DFT results

Compound & Case & Method & Q$_{Bader}$ (mean) of added H bound to 1 O [e] & Mean length of the H-O bonds formed by added H with O coordination number 1 [Å] \\
\hline
initially bare HfO$_2$($\bar{1}$11) (monoclinic phase) + 0.8 HCl/nm² adsorbed & 1.31 nm² cell & r²SCAN+rVV10 & 0.60 & 0.965 \\